DFT results

r²SCAN run on BaAl2SiSe6 (space group P1) finished: lowest optical phonon at the zone centre (negative if imaginary) = 46.77 cm⁻¹
PBEsol run on Hg5S2Se2Te (space group Imm2) finished: lowest optical phonon at the zone centre (negative if imaginary) = 13.25 cm⁻¹, mean lattice thermal conductivity at 300 K = 0.557 W/(m K), mean lattice thermal conductivity at 300 K with a single isotope of each element = 0.558 W/(m K)
PBEsol run on Mg2SSe (space group R-3m), under an applied pressure of 5 GPa finished: lowest optical phonon at the zone centre (negative if imaginary) = 157.3 cm⁻¹, mean lattice thermal conductivity at 300 K = 9.673 W/(m K), lattice thermal conductivity across the c axis at 300 K = 9.428 W/(m K), lattice thermal conductivity along the c axis at 300 K = 10.16 W/(m K), mean lattice thermal conductivity at 300 K with a single isotope of each element = 10.12 W/(m K)
PET-OMat-S+D3(BJ) (machine-learned potential) run on SbNS2F6 (space group C2/m), at 3 GPa finished: lowest optical phonon at the zone centre (negative if imaginary) = 63.74 cm⁻¹
LDA run on SnSi4C (space group Imm2), at 4 GPa finished: lowest optical phonon at the zone centre (negative if imaginary) = 87.78 cm⁻¹
r²SCAN run on PtSe (space group R3m) finished: lowest optical phonon at the zone centre (negative if imaginary) = 78.90 cm⁻¹
PET-OMAD-S (machine-learned potential) run on half-Heusler HfPtGe, uniaxial strain ∥ [001]: +3.6% finished: lowest optical phonon at the zone centre (negative if imaginary) = 158.6 cm⁻¹, mean lattice thermal conductivity at 300 K = 14.78 W/(m K), lattice thermal conductivity across the c axis at 300 K = 15.02 W/(m K), lattice thermal conductivity along the c axis at 300 K = 14.31 W/(m K), mean lattice thermal conductivity at 300 K with a single isotope of each element = 15.12 W/(m K)
PBEsol run on Cd2Sn2S3Se (space group R3m), at the lattice parameters of Pb2Sn2S3Se finished: lowest optical phonon at the zone centre (negative if imaginary) = -42.79 cm⁻¹
r²SCAN run on InFeB2O6 (space group R-3), uniaxial strain ∥ [11-20]: +2% (remark: not the ground state) finished: lowest optical phonon at the zone centre (negative if imaginary) = 176.6 cm⁻¹
r²SCAN run on weberite-type La3TaO7, uniaxial strain ∥ [100]: -0.5% finished: lowest optical phonon at the zone centre (negative if imaginary) = -32.31 cm⁻¹, mean electronic relative permittivity = 4.476, long-wavelength refractive index (mean over directions) = 2.115
r2SCAN+D3(BJ) run on chalcopyrite silver aluminum sulfide finished: lowest optical phonon at the zone centre (negative if imaginary) = 34.30 cm⁻¹, mean electronic relative permittivity = 5.296, long-wavelength refractive index (mean over directions) = 2.301, birefringence (extraordinary less ordinary index) = -0.079 [expt.: refractive index = 2.3 (chalcopyrite)]
r²SCAN run on Ir5RhSi4 (space group C2/m) finished: lowest optical phonon at the zone centre (negative if imaginary) = 81.81 cm⁻¹
CHGNet 0.3.0+D3(BJ) (machine-learned potential) run on AuO2F6 (space group P-1), at 3 GPa finished: lowest optical phonon at the zone centre (negative if imaginary) = 59.24 cm⁻¹
rVV10 run on zirconium tetrachloride (space group I-42m) finished: lowest optical phonon at the zone centre (negative if imaginary) = 68.96 cm⁻¹
r²SCAN run on spinel magnesium orthosilicate, -3.6% biaxial strain parallel to (001) finished: lowest optical phonon at the zone centre (negative if imaginary) = 201.1 cm⁻¹, mean electronic relative permittivity = 2.885, long-wavelength refractive index (mean over directions) = 1.699, birefringence (extraordinary less ordinary index) = 0.025 [expt.: unstrained Mg2SiO4 (forsterite): refractive index = 1.67 (at 589 nm, single value for birefringent crystal); unstrained Mg2SiO4 (forsterite, Pnma): size of the birefringence = 0.035 (at 589 nm)]
r²SCAN run on RuRh2Ag (space group P3m1), at the lattice parameters of RuCo2Ag finished: lowest optical phonon at the zone centre (negative if imaginary) = 83.46 cm⁻¹